Calculated properties

stannous fluoride (001) (P4$_{1}$2$_{1}$2), 10.7 Å film by DFT-PBE → surface energy per unit area 0.13 J m⁻²
zincblende cadmium telluride (110), 11.4 Å film by DFT-PBEsol → surface energy per unit area 0.28 J m⁻²
Cu (Fm-3m), (111) surface, 6.2 Å film by SevenNet-l3i5 (machine-learned potential) → surface energy per unit area 1.31 J m⁻² [experiment: Cu (fcc, Fm-3m): mean surface energy = 1.75 J/m²]
Ba$_{2}$HF$_{3}$ (11-20) (R3m), 6.6 Å film by DFT-PBEsol → surface energy per unit area 0.45 J m⁻²
MgZnO2 (R-3m), (10-10) surface, 5.3 Å film by RPBE+D3 (remark: doubtful: it includes the strain energy of another functional's geometry) → surface energy per unit area 1.73 J m⁻²
PdZnAl (F-43m), (110) surface, 10.4 Å film by DFT-PBE (remark: doubtful: it includes the strain energy of another functional's geometry) → surface energy per unit area 1.00 J m⁻²
boron subphosphide (10-11) (R-3m), 9.5 Å film by PBE+D3(BJ) (remark: doubtful: it includes the strain energy of another functional's geometry) → surface energy per unit area 3.68 J m⁻²
auricupride (Cu$_{3}$Au), (111) facet, 6.6 Å film by MACE-MPA-0 (machine-learned potential) → surface energy per unit area 0.98 J m⁻²
rocksalt lead selenide (001) (Fm-3m), 12.2 Å film by DFT-PBE (remark: doubtful: it includes the strain energy of another functional's geometry) → surface energy per unit area 0.22 J m⁻²
WTaGe$_{2}$Si$_{2}$ (100) (C2/m), 16.4 Å film by DFT (r2SCAN) (remark: doubtful: it includes the strain energy of another functional's geometry) → surface energy per unit area 1.82 J m⁻²
alpha-lithium aluminate (11-20), 5.6 Å film by DFT-PBEsol → surface energy per unit area 2.12 J m⁻²
CuSe2 (Pnnm), (010) surface, 12.5 Å film by PET-MAD-S 1.6 (machine-learned potential) → surface energy per unit area 0.25 J m⁻²
MoGeSi (I4mm), (100) surface, 6.5 Å film by DFT-PBEsol → surface energy per unit area 2.58 J m⁻²
Hf$_{3}$CN$_{2}$ (001) (Immm), 19.3 Å film by r2SCAN+SOC (remark: doubtful: it includes the strain energy of another functional's geometry) → surface energy per unit area 2.70 J m⁻²
Zr$_{2}$Si$_{3}$Ge (100) (C2), 4.5 Å film by PET-OMat-S (machine-learned potential) → surface energy per unit area 1.39 J m⁻²
Cu$_{2}$SrN$_{2}$ (110) (P2/m), 5.0 Å film by MACE-MPA-0 (machine-learned potential) → surface energy per unit area 0.19 J m⁻²
In$_{4}$AgNi (100) (I422), 10.0 Å film by MACE-MPA-0 (machine-learned potential) → surface energy per unit area 0.47 J m⁻²
RuMo (11-20) (P-6m2), 6.9 Å film by DFT-PBEsol → surface energy per unit area 3.06 J m⁻²
ZrHfN$_{2}$ (11-20) (P-6m2), 4.8 Å film by WC (remark: doubtful: it includes the strain energy of another functional's geometry) → surface energy per unit area 2.88 J m⁻²
hafnium titanate (100) (P2$_{1}$), 4.9 Å film by MACE-MPA-0 (machine-learned potential) → surface energy per unit area 1.00 J m⁻²
CoRuSi$_{2}$Sb$_{2}$ (11-20) (R3m), 4.2 Å film by DFT-PBEsol → surface energy per unit area 0.80 J m⁻²
TiZrN$_{2}$ (110) (P4/mmm), 11.1 Å film by PET-OMat-S (machine-learned potential) → surface energy per unit area 1.08 J m⁻²
Cu$_{3}$InO$_{2}$ (0001) (R-3m), 13.1 Å film by WC → surface energy per unit area 0.10 J m⁻²
MnP-type palladium monogermanide (010) (Pnma), 3.6 Å film by PET-OMAD-S (machine-learned potential) → surface energy per unit area 1.11 J m⁻²